Within DFT (PBEsol), tetragonal ZrTiCu (space group P4/nmm, #129) is found to have an elastic stiffness c33 of 212.3 GPa, an elastic stiffness c44 of 47.77 GPa, an isotropic Poisson ratio (VRH) of 0.343, a longitudinal wave velocity of the polycrystalline aggregate of 5.157 km/s, a shear sound speed (polycrystalline) of 2.521 km/s and a Debye temperature Θ_D from the average sound velocity of 329.2 K.

rhombohedral Mg3AuZn8 (space group R3m, #160) was studied in DFT (PBEsol), where its elastic stiffness c33 equals 161.9 GPa, its elastic stiffness c44 equals 33.80 GPa and its isotropic Poisson ratio (VRH) equals 0.294.

Within DFT (PBEsol), tetragonal Pd3Al (space group I4/mcm, #140) is found to have an elastic stiffness c33 of 243.1 GPa, an elastic stiffness c44 of 67.02 GPa, an isotropic Poisson ratio (VRH) of 0.377, a longitudinal wave velocity of the polycrystalline aggregate of 5.013 km/s, a shear sound speed (polycrystalline) of 2.230 km/s and a Debye temperature Θ_D from the average sound velocity of 308.7 K.

Zr2VCo3 (space group R-3m) was studied in HSE06 hybrid DFT, where its elastic stiffness c33 equals 371.4 GPa, its elastic stiffness c44 equals 46.80 GPa, its isotropic Poisson ratio (VRH) equals 0.304, its longitudinal wave velocity of the polycrystalline aggregate equals 6.072 km/s, its shear sound speed (polycrystalline) equals 3.220 km/s and its Debye temperature Θ_D from the average sound velocity equals 445.3 K.

Within DFT (PBEsol), trigonal V2Ru (space group P-3m1, #164) is found to have an elastic stiffness c33 of 386.4 GPa, an elastic stiffness c44 of 139.0 GPa, an isotropic Poisson ratio (VRH) of 0.305, a longitudinal wave velocity of the polycrystalline aggregate of 6.896 km/s, a shear sound speed (polycrystalline) of 3.653 km/s and a Debye temperature Θ_D from the average sound velocity of 517.5 K.

Ta3NbC4 (space group R-3m) was studied in DFT (PBEsol), where its elastic stiffness c33 equals 573.4 GPa, its elastic stiffness c44 equals 271.7 GPa and its isotropic Poisson ratio (VRH) equals 0.229.

Within DFT (PBEsol), trigonal Ta3TiC2Sn2 (space group P3m1, #156) is found to have an elastic stiffness c33 of 272.1 GPa, an elastic stiffness c44 of 109.0 GPa, an isotropic Poisson ratio (VRH) of 0.292, a longitudinal wave velocity of the polycrystalline aggregate of 4.673 km/s, a shear sound speed (polycrystalline) of 2.533 km/s and a Debye temperature Θ_D from the average sound velocity of 339.8 K.

trigonal TaCrGaC (space group P-3m1, #164) was studied in DFT (PBEsol), where its elastic stiffness c33 equals 324.0 GPa, its elastic stiffness c44 equals 145.5 GPa, its isotropic Poisson ratio (VRH) equals 0.267, its longitudinal wave velocity of the polycrystalline aggregate equals 5.801 km/s, its shear sound speed (polycrystalline) equals 3.272 km/s and its Debye temperature Θ_D from the average sound velocity equals 467.6 K.

tetragonal Ti3RhPt2 (space group P4/mmm, #123) was studied in DFT (PBEsol), where its elastic stiffness c33 equals 347.7 GPa, its elastic stiffness c44 equals 88.61 GPa, its isotropic Poisson ratio (VRH) equals 0.337, its longitudinal wave velocity of the polycrystalline aggregate equals 5.172 km/s, its shear sound speed (polycrystalline) equals 2.562 km/s and its Debye temperature Θ_D from the average sound velocity equals 348.7 K.

Fr3K2AgSb2 (space group R-3m) was studied in r2SCAN meta-GGA, where its elastic stiffness c33 equals 36.93 GPa, its elastic stiffness c44 equals 6.05 GPa, its isotropic Poisson ratio (VRH) equals 0.271, its longitudinal wave velocity of the polycrystalline aggregate equals 2.247 km/s, its shear sound speed (polycrystalline) equals 1.259 km/s and its Debye temperature Θ_D from the average sound velocity equals 118.8 K.

Within DFT (PBEsol), rhombohedral K3LaBr6 (space group R-3, #148) is found to have an elastic stiffness c33 of 15.66 GPa, an elastic stiffness c44 of 5.69 GPa, an isotropic Poisson ratio (VRH) of 0.341, a longitudinal wave velocity of the polycrystalline aggregate of 2.487 km/s, a shear sound speed (polycrystalline) of 1.221 km/s and a Debye temperature Θ_D from the average sound velocity of 119.6 K.

Within DFT (PBEsol), V4InC2Sb (space group P-6m2) is found to have an elastic stiffness c33 of 269.4 GPa, an elastic stiffness c44 of 87.14 GPa, an isotropic Poisson ratio (VRH) of 0.274, a longitudinal wave velocity of the polycrystalline aggregate of 5.822 km/s, a shear sound speed (polycrystalline) of 3.247 km/s and a Debye temperature Θ_D from the average sound velocity of 456.4 K.

trigonal ordered Zr0.5Ti1.5CS (space group P3m1, #156) was studied in DFT (PBEsol), where its elastic stiffness c33 equals 367.3 GPa, its elastic stiffness c44 equals 170.2 GPa, its isotropic Poisson ratio (VRH) equals 0.205, its longitudinal wave velocity of the polycrystalline aggregate equals 8.479 km/s, its shear sound speed (polycrystalline) equals 5.164 km/s and its Debye temperature Θ_D from the average sound velocity equals 725.4 K.

Within DFT (PBEsol), Sc4HfAl2 (space group R-3m) is found to have an elastic stiffness c33 of 126.7 GPa, an elastic stiffness c44 of 45.27 GPa, an isotropic Poisson ratio (VRH) of 0.281, a longitudinal wave velocity of the polycrystalline aggregate of 5.082 km/s, a shear sound speed (polycrystalline) of 2.805 km/s and a Debye temperature Θ_D from the average sound velocity of 338.2 K.

Within DFT (PBEsol), hexagonal ScZnIn (space group P-62m, #189) is found to have an elastic stiffness c33 of 93.97 GPa, an elastic stiffness c44 of 55.16 GPa, an isotropic Poisson ratio (VRH) of 0.279, a longitudinal wave velocity of the polycrystalline aggregate of 4.549 km/s, a shear sound speed (polycrystalline) of 2.519 km/s and a Debye temperature Θ_D from the average sound velocity of 312.2 K.

Within DFT (PBEsol), tetragonal ordered Mg0.2Cd0.8O (space group I4/m, #87) is found to have an elastic stiffness c33 of 220.4 GPa, an elastic stiffness c44 of 57.20 GPa, an isotropic Poisson ratio (VRH) of 0.332, a longitudinal wave velocity of the polycrystalline aggregate of 5.410 km/s, a shear sound speed (polycrystalline) of 2.713 km/s and a Debye temperature Θ_D from the average sound velocity of 392.8 K.

tetragonal WRuNi2 (space group P4/mmm, #123) was studied in r2SCAN meta-GGA, where its elastic stiffness c33 equals 404.1 GPa, its elastic stiffness c44 equals 171.3 GPa, its isotropic Poisson ratio (VRH) equals 0.298, its longitudinal wave velocity of the polycrystalline aggregate equals 5.912 km/s, its shear sound speed (polycrystalline) equals 3.171 km/s and its Debye temperature Θ_D from the average sound velocity equals 454.4 K.

Within HISS, rhombohedral Hf2PtNiSi2 (space group R3m, #160) is found to have an elastic stiffness c33 of 317.3 GPa, an elastic stiffness c44 of 86.88 GPa, an isotropic Poisson ratio (VRH) of 0.281, a longitudinal wave velocity of the polycrystalline aggregate of 5.246 km/s, a shear sound speed (polycrystalline) of 2.893 km/s and a Debye temperature Θ_D from the average sound velocity of 372.2 K.

SrZnO2 (space group P3121) was studied in r2SCAN meta-GGA, where its elastic stiffness c33 equals 137.2 GPa, its elastic stiffness c44 equals 35.16 GPa, its isotropic Poisson ratio (VRH) equals 0.355, its longitudinal wave velocity of the polycrystalline aggregate equals 5.378 km/s, its shear sound speed (polycrystalline) equals 2.549 km/s and its Debye temperature Θ_D from the average sound velocity equals 344.8 K.

Within HSE06 hybrid DFT, rhombohedral Mg2RhAl3 (space group R-3m, #166) is found to have an elastic stiffness c33 of 230.2 GPa, an elastic stiffness c44 of 71.48 GPa and an isotropic Poisson ratio (VRH) of 0.236.

NbIr5Ga4 (space group P4/mmm) was studied in DFT (PBEsol), where its elastic stiffness c33 equals 304.3 GPa, its elastic stiffness c44 equals 106.3 GPa, its isotropic Poisson ratio (VRH) equals 0.335, its longitudinal wave velocity of the polycrystalline aggregate equals 4.922 km/s, its shear sound speed (polycrystalline) equals 2.451 km/s and its Debye temperature Θ_D from the average sound velocity equals 339.0 K.

tetragonal Ba2MgF6 (space group I4/mmm, #139) was studied in DFT (PBEsol), where its elastic stiffness c33 equals 85.66 GPa, its elastic stiffness c44 equals 34.72 GPa, its isotropic Poisson ratio (VRH) equals 0.276, its longitudinal wave velocity of the polycrystalline aggregate equals 4.603 km/s, its shear sound speed (polycrystalline) equals 2.559 km/s and its Debye temperature Θ_D from the average sound velocity equals 347.1 K.

tetragonal Ru7Ge2Si5 (space group P4/mmm, #123) was studied in DFT (PBEsol), where its elastic stiffness c33 equals 488.8 GPa, its elastic stiffness c44 equals 76.24 GPa and its isotropic Poisson ratio (VRH) equals 0.319.

Within HSE06 hybrid DFT, trigonal W2Mo4C5Si (space group P3m1, #156) is found to have an elastic stiffness c33 of 776.9 GPa, an elastic stiffness c44 of 277.3 GPa and an isotropic Poisson ratio (VRH) of 0.240.